Simulation summary

Calculations on tetragonal SnSi₄Ge₅ (I4̄m2, no. 119) (+1% uniaxial strain along [110], other dimensions held) with GFN1-xTB (tight binding) yield a strain-induced change in total energy of 0.805 meV/atom and a uniaxial normal stress (compression negative) of 1.075 GPa.

Calculations on linnaeite (tricobalt tetrasulfide) (+0.5% biaxial strain in the (001) plane) with MACE-MPA-0 (machine-learned potential) yield a strain-induced change in total energy of 0.488 meV/atom and a mean biaxial stress (tension positive) of 1.083 GPa.